CaFeSi (space group P4/nmm)
functional: r²SCAN
intensity reflection coefficient at 450 nm: 46 %
intensity reflection coefficient at 550 nm: 49 %
intensity reflection coefficient at 633 nm: 53 %
intensity reflection coefficient at 650 nm: 53 %

Y4Ni3Bi8 (space group P-4m2)
functional: r2SCAN+rVV10
imaginary part of the dielectric constant due to interband transitions at 0.5 eV: 101
imaginary part of the dielectric constant due to interband transitions at 0.75 eV: 47
imaginary part of the dielectric constant due to interband transitions at 1 eV: 29
imaginary part of the dielectric constant due to interband transitions at 1.25 eV: 18
imaginary part of the dielectric constant due to interband transitions at 1.5 eV: 11
imaginary part of the dielectric constant due to interband transitions at 2 eV: 11

RbCeSi2O6 (space group C2/c)
functional: r2SCAN+U shifted to the HSE06 gap
long-wavelength refractive index: 1.65
electronic part of the relative permittivity (εel): 2.72
optical constant n at 589 nm: 1.66
static electronic birefringence: 0.045
optical birefringence at 589 nm: 0.048
Abbe value: 72

Pd5Pt2Cu4 (space group C2/m)
functional: r²SCAN
density of states at the Fermi energy: 0.93 per eV per atom